Computed values

LAK on r²SCAN geometries predicts that a Ga atom (bonded to 5 O; to 4 O without the defect; 3.25 Å from the defect) at an O vacancy (charge 0; the missing O was bonded to 1 Ga and 2 Zn; nearest metals Ga at 1.5 Å, Zn at 1.7 Å, Zn at 1.9 Å, Ga at 2.7 Å and Ga at 2.7 Å) in amorphous InGaZnO4 (cooled at 270 K/ps) (remark: such values missed their lab check; a learned potential made the glass; includes a lasting rearrangement of the glass) has a NQCC C_Q for Ga-71 of -17.3 MHz.